## AlAu4 (010) surface [Cmmm, no. 65], 14.6 Å film
HSE results
D(E) averaged from about 0.2 eV below to about 0.2 eV above EF: 0.308 states/eV per atom

## C12Ca [P6/mmm, no. 191], free-standing 2D crystal, 2 layers
vdW-DF-C09 results
D(E) averaged from about 0.2 eV below to about 0.2 eV above EF: 0.185 states/eV per atom

## Cu3FeZr4 (110) surface [P4/mmm, no. 123], 6.8 Å film
GGA-PBEsol results
D(E) averaged from about 0.2 eV below to about 0.2 eV above EF: 1.027 states/eV per atom
maximum atom-resolved spin moment: 0.000 Bohr magnetons

## Ge2Rh2U (100) surface [P4/nmm, no. 129], 6.2 Å film
r2SCAN+SOC results
remark: not the ground state
D(E) averaged from about 0.2 eV below to about 0.2 eV above EF: 0.845 states/eV per atom
maximum atom-resolved spin moment: 2.564 Bohr magnetons
maximum absolute site-resolved orbital moment m_orb: 1.371 Bohr magnetons

## BiCa (10-10) surface [P6_3/mmc, no. 194], 12.6 Å film
r2SCAN+SOC results
remark: doubtful
D(E) averaged from about 0.2 eV below to about 0.2 eV above EF: 0.311 states/eV per atom

## AuNi, (001)-oriented film, about 14 Å thick, with Cu for the outermost Au
MS0 results
D(E) averaged from about 0.2 eV below to about 0.2 eV above EF: 0.575 states/eV per atom
DOS spin polarization near EF: -43.82 %
maximum atom-resolved spin moment: 0.801 Bohr magnetons

## GeScTe (100) surface [P4/nmm, no. 129], 9.6 Å film
GGA-PBEsol results
remark: doubtful
D(E) averaged from about 0.2 eV below to about 0.2 eV above EF: 0.511 states/eV per atom

## NpOSe (100) surface [P4/nmm, no. 129], 7.6 Å film
GGA-PBEsol results
remark: doubtful
D(E) averaged from about 0.2 eV below to about 0.2 eV above EF: 2.022 states/eV per atom
DOS spin polarization near EF: 100 %

## AuIn4Sb [R-3m]
OFR2 results
D(E) averaged from about 0.2 eV below to about 0.2 eV above EF: 0.422 states/eV per atom

## ZrPt2Si2 [P4/nmm]
optPBE-vdW results
D(E) averaged from about 0.2 eV below to about 0.2 eV above EF: 0.445 states/eV per atom

## Ti5NbCo4 [P4/mmm], (110) surface, 4.2 Å film
r²SCAN results
remark: doubtful
D(E) averaged from about 0.2 eV below to about 0.2 eV above EF: 0.704 states/eV per atom
DOS spin polarization near EF: 2.60 %
maximum atom-resolved spin moment: 1.092 Bohr magnetons

## Ga6Mg5Zn (001) surface [Immm, no. 71], 19.0 Å film
DFT-LDA results
D(E) averaged from about 0.2 eV below to about 0.2 eV above EF: 0.382 states/eV per atom

## Ag5La4Pd2 (100) surface [P2/m, no. 10], 14.8 Å film
vdW-DF-cx results
D(E) averaged from about 0.2 eV below to about 0.2 eV above EF: 0.795 states/eV per atom

## Hf2AgCu [P4mm]
HSE results
D(E) averaged from about 0.2 eV below to about 0.2 eV above EF: 0.452 states/eV per atom
⟨vF⟩: 5.252 10⁵ m/s

## CuGaGe [F-43m], (110) surface, 8.2 Å film
GGA-PBEsol results
D(E) averaged from about 0.2 eV below to about 0.2 eV above EF: 0.294 states/eV per atom

## La4BBrCl4 [C2/m], (100) surface, 8.6 Å film
HSE results
D(E) averaged from about 0.2 eV below to about 0.2 eV above EF: 0.346 states/eV per atom

## B4W (10-10) surface [P6_3/mmc, no. 194], 5.1 Å film
HSE results
D(E) averaged from about 0.2 eV below to about 0.2 eV above EF: 0.233 states/eV per atom

## C2Fe2La (010) surface [Fddd, no. 70], 6.4 Å film
optB88-vdW results
D(E) averaged from about 0.2 eV below to about 0.2 eV above EF: 0.697 states/eV per atom

## Ga2LaZr2 [I4/mmm, no. 139]
GGA-PBEsol results
D(E) averaged from about 0.2 eV below to about 0.2 eV above EF: 1.152 states/eV per atom

## CaPt2ScTi [I-4m2, no. 119]
r2SCAN+SOC results
D(E) averaged from about 0.2 eV below to about 0.2 eV above EF: 0.808 states/eV per atom

## Al2Ba3GeSi (010) surface [Imm2, no. 44], 12.5 Å film
r²SCAN results
D(E) averaged from about 0.2 eV below to about 0.2 eV above EF: 0.588 states/eV per atom

## LaZrSi [P4/nmm]
GGA-PBEsol results
D(E) averaged from about 0.2 eV below to about 0.2 eV above EF: 1.265 states/eV per atom
single-crystal elastic constant C11: 99.52 GPa
single-crystal elastic constant C12: 57.39 GPa
single-crystal elastic constant C13: 49.70 GPa
single-crystal elastic constant C33: 119.3 GPa
single-crystal elastic constant C44: -10.59 GPa

## GaMn2Mo (110) surface [P4/mmm, no. 123], 8.4 Å film
GGA-PBEsol results
remark: doubtful
D(E) averaged from about 0.2 eV below to about 0.2 eV above EF: 0.741 states/eV per atom
DOS spin polarization near EF: -24.36 %
maximum atom-resolved spin moment: 1.899 Bohr magnetons

## FeGeNb (100) surface [Pnma, no. 62], 12.5 Å film
GGA-PBEsol results
D(E) averaged from about 0.2 eV below to about 0.2 eV above EF: 0.962 states/eV per atom

## ordered RhIn0.2Al0.8 [P4/mmm, no. 123]
optB86b-vdW results
D(E) averaged from about 0.2 eV below to about 0.2 eV above EF: 0.283 states/eV per atom

## Au3Bi3Sn, (10-11)-oriented film, about 14 Å thick (on the ordered crystal's own axes), with Pb for the outermost Bi
HSEsol results
D(E) averaged from about 0.2 eV below to about 0.2 eV above EF: 0.341 states/eV per atom

## VRu3 [P63/mmc], (0001) surface, 8.4 Å film
mBEEF results
D(E) averaged from about 0.2 eV below to about 0.2 eV above EF: 0.927 states/eV per atom

## CrMo2N4W (11-20) surface [P-6m2, no. 187], 5.6 Å film
GGA-PBEsol results
remark: doubtful
D(E) averaged from about 0.2 eV below to about 0.2 eV above EF: 0.636 states/eV per atom

## Mg4Sn3 (100) surface [Immm, no. 71], 8.1 Å film
r2SCAN+SOC results
D(E) averaged from about 0.2 eV below to about 0.2 eV above EF: 0.435 states/eV per atom

## NiF3, (11-20) film, about 10 Å thick, with Br for the outermost F
GGA-PBEsol results
D(E) averaged from about 0.2 eV below to about 0.2 eV above EF: 0.236 states/eV per atom
DOS spin polarization near EF: 2.94 %
maximum atom-resolved spin moment: 1.635 Bohr magnetons

## Ti3MoC3 [Cmcm], (001) surface, 10.7 Å film
HSE12s results
D(E) averaged from about 0.2 eV below to about 0.2 eV above EF: 0.244 states/eV per atom

## AsSe3Ti3 (0001) surface [P6_3/m, no. 176], 8.8 Å film
HSEsol results
D(E) averaged from about 0.2 eV below to about 0.2 eV above EF: 0.682 states/eV per atom